First-principles data

a-InGaZnO4 at a low density of 5.53 g/cm³, Zn atom (bonded to 4 O; 3.14 Å from the defect) at an O vacancy (charge 0; the missing O was bonded to 1 Ga and 2 Zn; nearest metals Ga at 1.4 Å, Zn at 1.8 Å, Ga at 2.9 Å, Zn at 3.1 Å and Ga at 3.8 Å) | DFT-r2SCAN (remark: not checked against measurements; a learned potential made the glass; with the core hole its sign may differ) | initial-state Zn 1s binding-energy shift (relative to its element's mean in the defect-free film) 0.26 eV | initial-state Zn 1s binding-energy shift (relative to the same atom without the defect) 0.53 eV